Compound, Space group, Theory, Debye temperature (elastic) [K]
CaTiV2O8, I-4m2, DFT (PBEsol), 488.3